Mn4C2PSe (space group P-6m2) / DFT-PBEsol / min. optical phonon freq. at Γ (imag. as negative) 92.51 1/cm
CaTiAs2O8 (space group C2/m) / DFT-PBEsol / enthalpy of formation -2.1 eV atom⁻¹
BaAl4Se7 (space group C2/c) / DFT-r2SCAN / density ρ 3.793 g cm⁻³ / mean nearest-neighbor separation 2.436 angstrom / cell parameter a 17.50 angstrom / unit-cell edge length b 11.53 angstrom / length of lattice vector c 7.210 angstrom / angle β between the conventional lattice vectors a and c 106.1 degrees
In2GaP2As (space group Cm) / MACE-MPA-0 (machine-learned potential) / min. optical phonon freq. at Γ (imag. as negative) 67.35 1/cm